Simulation summary

[r²SCAN+rVV10] β-Si3N4(0001) with 6.0 NH2/nm² and 6.0 NH/nm², band of the C-H stretch of CH3 bonded to N (the highest in wavenumber of 3 such; one mode per cell) at the reacting site after the step N-H* + HfCp(NMe2)3 → N-Hf(C5H5)(NMe2)2* + HNMe2, 1.5 nm² cell (remark: not checked against measurements; the product may have lower forms): infrared intensity (per cell, field normal to the surface) = 3.1 km/mol
[PBEsol] otherwise H-covered Si(110), band of the bend of SiH bonded to three Si (4 modes per cell) at the reacting site after the step SiH3CH3(g) → SiH2CH3* + H* (at two bonded surface atoms (bare Si and bare Si)), 1.3 nm² cell (remark: not checked against measurements; the product may have lower forms; rough, from few k-points): infrared intensity (per cell, summed over both in-plane directions) = 1100 km/mol
[PBEsol] a-SiO2 terminated by OH at an areal density of 4.1 nm⁻², band of the O-H stretch of weakly hydrogen-bonded OH bonded to Si (one mode per cell) at the reacting site after the step O-H* + SiMe3Cl → O-SiMe2Cl* + CH4, 1.5 nm² cell (remark: not checked against measurements; one small patch, and a learned potential made the glass; the product may have lower forms): infrared intensity (per cell, field normal to the surface) = 76 km/mol